Computed values

- rock salt lithium chloride, +2% (001) biaxial strain, out-of-plane dimension fixed: PBE+D4 strain energy E_s 3.197 meV atom⁻¹, average in-plane stress (σ_xx + σ_yy)/2 (tensile > 0) 1.466 GPa
- A15 PtV3, uniaxially strained by +2% along [001]: MEAM (force field) strain energy E_s 3.474 meV atom⁻¹, σ_uniaxial (tensile > 0) 3.935 GPa
- Sn2HfBa3O9 [P4/mmm], biaxial ε_∥ = -1%, (001) plane: DFT-r2SCAN strain energy E_s 3.475 meV atom⁻¹, average in-plane stress (σ_xx + σ_yy)/2 (tensile > 0) -3.654 GPa
- paraelectric hexagonal YMnO3 [P63/mmc], +2% biaxial strain in the (10-10) plane: DFT-PBE (remark: doubtful: the cells may differ in a second way, such as a distortion that only some of them made, so their differences needn't come from the stated change) strain energy E_s 1.613 meV atom⁻¹, average in-plane stress (σ_xx + σ_yy)/2 (tensile > 0) 3.697 GPa
- ordered Sn0.5Si0.5O2 [P21/c], +2.4% (001) biaxial strain, out-of-plane dimension fixed: PET-OMAD-S (machine-learned potential) strain energy E_s 16.30 meV atom⁻¹, average in-plane stress (σ_xx + σ_yy)/2 (tensile > 0) 10.40 GPa
- In2Sc2YN5 [Cm], -3% (001) biaxial strain, out-of-plane dimension fixed: MACE-MPA-0 (machine-learned potential) strain energy E_s 31.95 meV atom⁻¹, average in-plane stress (σ_xx + σ_yy)/2 (tensile > 0) -14.45 GPa
- In4ZnCdO8 [F-43m], uniaxially strained by +0.75% along [001]: MACE-MPA-0 (machine-learned potential) strain energy E_s 0.245 meV atom⁻¹, σ_uniaxial (tensile > 0) 0.755 GPa
- AlGaInP3 [P3m1], biaxial ε_∥ = -1%, (0001) plane: DFT-PBE strain energy E_s 2.264 meV atom⁻¹, average in-plane stress (σ_xx + σ_yy)/2 (tensile > 0) -1.623 GPa
- Pt3NiAl4 [R3], -2.4% biaxial strain in the (0001) plane: DFT-PBEsol strain energy E_s 16.84 meV atom⁻¹, average in-plane stress (σ_xx + σ_yy)/2 (tensile > 0) -8.293 GPa
- beta-lithium metagallate, uniaxially strained by -1.5% along [010]: MACE-MPA-0+D3(BJ) (machine-learned potential) strain energy E_s 0.863 meV atom⁻¹, σ_uniaxial (tensile > 0) -1.705 GPa
- TiZrBa2O6 [P4/mmm], biaxial ε_∥ = -1.5%, (001) plane: PET-OMAD-S+D3(BJ) (machine-learned potential) strain energy E_s 7.124 meV atom⁻¹, average in-plane stress (σ_xx + σ_yy)/2 (tensile > 0) -5.898 GPa
- InGa2P3 [P3m1], biaxial ε_∥ = -2.25%, (0001) plane: GFN1-xTB (tight binding) strain energy E_s 11.07 meV atom⁻¹, average in-plane stress (σ_xx + σ_yy)/2 (tensile > 0) -3.486 GPa
- ordered ZnS0.5Se0.5 [P3m1], uniaxially strained by +1.5% along [11-20]: PBEsol+D3(BJ) strain energy E_s 1.033 meV atom⁻¹, σ_uniaxial (tensile > 0) 1.046 GPa
- Ti6CN5 [P2/m], uniaxially strained by -3% along [010]: GFN1-xTB (tight binding) strain energy E_s 7.621 meV atom⁻¹, σ_uniaxial (tensile > 0) -9.366 GPa
- WTaS2Se2, sheet, biaxial in-plane strain ε = +1.5%: SevenNet-0 (machine-learned potential) strain energy E_s 5.410 meV atom⁻¹, average in-plane stress (tensile positive) 1.742 N/m
- titanite (calcium titanosilicate) [C2/c], +4.5% (100) biaxial strain, out-of-plane dimension fixed: DFT-PBEsol strain energy E_s 46.42 meV atom⁻¹, average in-plane stress (σ_xx + σ_yy)/2 (tensile > 0) 13.30 GPa
- beta-carborundum, uniaxially strained by +1% along [001]: Tersoff (force field) strain energy E_s 1.212 meV atom⁻¹, σ_uniaxial (tensile > 0) 3.857 GPa
- AgNaK4Cl6 [Cmmm], +3.38% shear, axes [010] and [001]: DFT-PBE strain energy E_s 0.737 meV atom⁻¹, stress in shear 0.240 GPa
- CrTiN2 [P4/mmm], -1% uniaxial strain along [001]: PET-OMat-S (machine-learned potential) strain energy E_s 1.269 meV atom⁻¹, σ_uniaxial (tensile > 0) -4.657 GPa
- Co4GeSi3 [P21], +6.75% shear strain between [100] and [010]: GFN1-xTB (tight binding) strain energy E_s 10.80 meV atom⁻¹, stress in shear 4.375 GPa
- Al2GaInSb4 [P-4m2], uniaxially strained by -2% along [110]: DFT-PBE strain energy E_s 1.925 meV atom⁻¹, σ_uniaxial (tensile > 0) -0.942 GPa
- ZrTi3O8 [P2], -1.6% uniaxial strain along [001]: DFT-PBEsol strain energy E_s 2.038 meV atom⁻¹, σ_uniaxial (tensile > 0) -3.810 GPa
- β-Ti3Au [Pm-3n], +1.6% biaxial strain in the (001) plane: PET-MAD-S 1.6 (machine-learned potential) strain energy E_s 7.038 meV atom⁻¹, average in-plane stress (σ_xx + σ_yy)/2 (tensile > 0) 4.182 GPa
- Ge7Si3 [R3m], +1% biaxial strain in the (11-20) plane: Tersoff (force field) strain energy E_s 2.470 meV atom⁻¹, average in-plane stress (σ_xx + σ_yy)/2 (tensile > 0) 1.783 GPa